First-principles data

r²SCAN+rVV10 predicts that lanthanum gold antimonide (La2AuSb4) (space group P-4m2, No. 115) has a net spin moment of 0.00 μB per atom.
r²SCAN gives rhombohedral BiAlO3 (space group R3c) a net spin moment of 0.00 μB per atom.